- amorphous phase of SiO2, one Cl2 molecule, at one cell's bottleneck, in a ring of 8 Si and 8 O atoms, centred 2.08 Å from the nearest atom of the undisturbed glass, closest contact Cl to O 2.78 Å: r²SCAN+rVV10 (remark: not checked against measurements; a learned potential made the glass) barrier to permeation (highest point of the easiest path through the glass, relative to the free gas) 1.17 eV, barrier to diffusion (highest point of the easiest path through the glass, relative to the lowest site) 1.62 eV, zero-point correction to the barrier to permeation 0.04 eV